compound; symmetry; method; result
YCu8In3; R3m; r2SCAN; "wavelength at the reflectance minimum 440 nm; R at the reflectance dip 57 %"
K4Pu3SbS8; R-3m; r²SCAN+rVV10; "spin splitting between the valence band edges 0.98 eV; onset of opposite-spin states above the bottom of the conduction band 0.57 eV"
CoRu3Al4; I4/mmm; r2SCAN; "ħω_p 5.15 eV; r.m.s. Fermi speed 4.67 ×10⁵ m/s; interconnect figure of merit ρλ 9.92 ×10⁻¹⁶ Ω m²; lowest free-carrier plasma energy 5.02 eV; ωp,max 5.40 eV; ρλ product along the best axis 9.24 ×10⁻¹⁶ Ω m²"
niobium oxytrifluoride (NbOF3); P42/mnm; r²SCAN+rVV10; "EFG Vzz (Nb) -17.3 ×10²¹ V/m²; Nb-site field-gradient asymmetry parameter 0.11; Nb quadrupolar coupling magnitude 134 MHz; highest pure quadrupole resonance frequency of niobium 22.2 MHz; EFG Vzz (O) 1.37 ×10²¹ V/m²; O-site field-gradient asymmetry parameter 0.50"
Zr2Ru5GeSi2; P4/mbm; r2SCAN; worst-axis ρ0λ 95.1 ×10⁻¹⁶ Ω m²
La8GaSn2; C2/m; r2SCAN; total DOS at the Fermi energy calculated with SOC 1.00 per eV per atom
Bi2PtIrO8; P2/m; HSE06; calculated VBM–CBM gap 0.00 eV
VMnRu; I4mm; r2SCAN; average interband ε₂ between 800 and 2500 nm 32